Ge-doped InAs (F-43m, 6.6×10²⁰ cm⁻³, 3.7% of In sites substituted), periodic dopants (q = 0), undoped r2SCAN+rVV10 cell by r2SCAN (remark: not checked against measurements) -> change from spin-orbit coupling in the Fermi level's depth in the band (undoped host with as many electrons in rigid bands) -0.002 eV